Simulation summary

Ac2SeSCl2 [P-4m2, No. 115]; HSE06; computed band gap: 4.40 eV
Ca2LaYZn2 [Pm, No. 6]; optB88-vdW; computed band gap: 0.00 eV
CsScS2 [C2/c, No. 15]; r2SCAN+SOC; computed band gap: 2.82 eV
Ta2GaC MAX phase [P63/mmc, No. 194], +1.2% (0001) biaxial strain; HSE06; computed band gap: 0.00 eV